{"formula": "LaSr3Si8", "sg": "R32", "xc": "RPBE", "density of states within about 0.4 eV of the Fermi level [states/eV per atom]": 0.355}